Calculated properties

We ran HSE06 on Ga substituting for B in free-standing single-layer h-BN (remark: depends on the cell's size; a lower bound, as the guest's own compounds aren't counted; not checked against measurements) and found that its formation energy when neutral (B-rich, with Ga from solid Ga) is 4.32 eV and its formation energy when neutral (N-rich, with Ga from solid Ga) is 1.65 eV.
We ran r²SCAN+rVV10 on Cl substituting for S in an isolated 2H-MoS$_{2}$ monolayer biaxially stretched by 2% (remark: a lower bound, as the guest's own compounds aren't counted; not checked against measurements) and found that its formation energy when neutral (Mo-rich, with Cl from Cl2 gas) is -0.50 eV and its formation energy when neutral (S-rich, with Cl from Cl2 gas) is 0.87 eV.
When C on Se's site in free-standing monolayer WSe2 (2H) under 4% biaxial tension is calculated with r²SCAN+rVV10 (remark: not checked against measurements), the formation energy when neutral (from graphite and solid Se) is 3.26 eV.
When the Ti adatom on free-standing penta-PdSe$_{2}$ monolayer is calculated with HSE06 (remark: a hybrid suits the metal reservoir poorly; not checked against measurements), the formation energy when neutral (from hcp Ti) is -0.25 eV.
When H adatom on freestanding monolayer 1T-ZrSe$_{2}$ is calculated with rev-vdW-DF2 (remark: depends on the cell's size; not checked against measurements), the formation energy when neutral (from H2 gas) is 0.79 eV.
We ran rev-vdW-DF2 on N_S defect in a free-standing 2H-WS$_{2}$ monolayer (remark: a lower bound, as the guest's own compounds aren't counted; not checked against measurements) and found that its formation energy when neutral (W-rich, with N from N2 gas) is 0.38 eV and its formation energy when neutral (S-rich, with N from N2 gas) is 1.62 eV.
When Se on S's site in free-standing monolayer 1T-SnS2 is calculated with HSE06 (remark: a lower bound, as the guest's own compounds aren't counted; not checked against measurements), the formation energy when neutral (Sn-rich, with Se from solid Se) is -0.58 eV and the formation energy when neutral (S-rich, with Se from solid Se) is 0.10 eV.
We ran rev-vdW-DF2 on F adsorbed on free-standing single-layer GaSe (remark: the same atoms are lower as another defect; not checked against measurements) and found that its formation energy when neutral (from F2 gas) is -1.44 eV.
When Te_S point defect in suspended monolayer GaS is calculated with HSE06 (remark: a lower bound, as the guest's own compounds aren't counted; not checked against measurements), the formation energy when neutral (Ga-rich, with Te from solid Te) is -0.71 eV and the formation energy when neutral (S-rich, with Te from solid Te) is 0.84 eV.
We ran rev-vdW-DF2 on isolated selenium adatom on an unsupported 2H-MoTe$_{2}$ monolayer (remark: not checked against measurements) and found that its formation energy when neutral (from solid Se) is 0.97 eV.
We ran r²SCAN+rVV10 on (Ti_MoV_Se) pair in suspended monolayer 2H-MoSe$_{2}$ (remark: not checked against measurements) and found that its formation energy when neutral (from hcp Ti, bcc Mo and solid Se) is 2.10 eV.
When Bi on Sn's site in free-standing monolayer 1T-SnSe2 is calculated with r²SCAN+rVV10 (remark: not checked against measurements), the formation energy when neutral (from solid Bi and α-Sn) is 1.10 eV.
When Al_In point defect in suspended monolayer InSe is calculated with HSE06 (remark: not checked against measurements), the formation energy when neutral (from fcc Al and solid In) is -0.44 eV.
When O_S in free-standing monolayer 1T-ZrS$_{2}$ is calculated with rev-vdW-DF2 (remark: a lower bound, as the guest's own compounds aren't counted; not checked against measurements), the formation energy when neutral (Zr-rich, with O from O2 gas) is -4.87 eV and the formation energy when neutral (S-rich, with O from O2 gas) is -2.52 eV.
We ran rev-vdW-DF2 on F_O point defect in suspended monolayer SnO (remark: a lower bound, as the guest's own compounds aren't counted; not checked against measurements) and found that its formation energy when neutral (Sn-rich, with F from F2 gas) is -2.34 eV and its formation energy when neutral (O-rich, with F from F2 gas) is 0.29 eV.
We ran rev-vdW-DF2 on P_Se in free-standing monolayer 1T-HfSe$_{2}$ (remark: depends on the cell's size; a lower bound, as the guest's own compounds aren't counted; not checked against measurements) and found that its formation energy when neutral (Hf-rich, with P from black P) is -0.15 eV and its formation energy when neutral (Se-rich, with P from black P) is 1.76 eV.
We ran rev-vdW-DF2 on C_Se in free-standing monolayer Janus 2H-MoSSe (remark: not checked against measurements) and found that its formation energy when neutral (from graphite and solid Se) is 3.04 eV.
We ran rev-vdW-DF2 on Br on P's site in free-standing monolayer phosphorene (remark: not checked against measurements) and found that its formation energy when neutral (from solid Br and black P) is 0.78 eV and its formation energy when neutral (with P from the monolayer itself and the rest from the elements) is 0.88 eV.
When a vacancy of S in free-standing monolayer WSSe (Janus 2H) is calculated with HSE06 (remark: not checked against measurements), the formation energy when neutral (from α-S) is 3.31 eV.
We ran r²SCAN+rVV10 on Sb adatom on freestanding monolayer 1T-PtSe$_{2}$ (remark: depends on the cell's size; not checked against measurements) and found that its formation energy when neutral (from solid Sb) is 1.56 eV.